Q: What does r2SCAN meta-GGA give for a Zn atom (neighbours O at 1.95, 1.97 and 1.98 Å; nearest metal Zn at 2.69 Å; 1.92 Å from the defect) at an O vacancy (charge +1; the missing O was bonded to 2 In and 2 Zn; nearest metals Zn at 1.9 Å, In at 2.2 Å, In at 2.3 Å, Zn at 2.5 Å and Zn at 3.2 Å) in amorphous phase of InGaZnO4 (270 K/ps quench) (remark: a learned potential made the glass; this form is never the stable one in HSE06)?
A: The s contribution to the local spin moment in the PAW sphere is 0.032 electrons, the spin-up minus spin-down p occupancy of the atom's PAW sphere is 0.032 electrons and the d-orbital spin population in the atom's PAW sphere is 0.006 electrons.